Simulation summary

Formula & Space group & Case & Theory & Remark & Result \\
\hline
Mg2HfGeO6 & R3 & - & DFT (PBEsol) & doubtful: it includes the strain energy of another functional's geometry & formation energy from the elements -2.67 eV per atom \\
Sn₂P & I4₁/amd & - & MACE-MPA-0 (machine-learned potential) & - & polycrystalline shear modulus in the Voigt-Reuss-Hill approximation 21.36 GPa; VRH-averaged elastic modulus E 56.19 GPa; elastic constant C11 110.2 GPa; elastic constant C12 13.84 GPa; elastic constant C13 27.69 GPa; elastic constant C33 97.22 GPa \\
cubic perovskite strontium ferrate(IV) & Pm3̄m & spins ferromagnetic & DFT (r2SCAN) & doubtful: it includes the strain energy of another functional's geometry & formation energy from the elements -2.25 eV per atom \\
InSe & - & sheet, +1.2% uniaxial strain in its plane, at right angles to a shortest lattice vector & PET-OMAD-S (machine-learned potential) & - & strain energy per atom 0.722 meV atom⁻¹; 2D uniaxial stress σ (positive in tension) 0.543 N/m \\
GeBiSbS₄ & R3m & - & DFT-LDA & doubtful: the gap is so narrow that the bands may be inverted & electron band mass 0.20 mₑ \\
Ni₆PtFe & P4/mmm & -0.75% uniaxial strain along [001] & DFT (PBE) & - & density of states within about 0.2 eV of the Fermi energy 1.264 states/eV per atom; spin polarization around the Fermi energy -66.42 %; maximum atom-resolved spin moment 2.867 μ_B; strain energy per atom 0.332 meV atom⁻¹; uniaxial tensile stress (negative in compression) -1.154 GPa \\
ordered AlSe₀.₅S₀.₅ & Cm & - & PBE+D3(BJ) & - & hole effective mass (harmonic mean over directions) 0.509 mₑ \\
ordered Sn₀.₂₅Ge₀.₅Si₀.₂₅O₂ & Imm2 & - & DFT-LDA & - & formation energy from the elements -2.23 eV per atom \\